Calculations on LiCuAl₂S₄ [P2₁] with r2SCAN yield a formation energy of -1.22 eV/atom.